1. O at the Rh Σ3 (112)[1-10] symmetric tilt GB (fcc), most energetically favourable interstice, solute density of one atom per 0.71 nm²: r2SCAN (remark: this method missed its lab check) solute trapping energy relative to an interstitial site in bulk Rh, negative if trapped -1.00 eV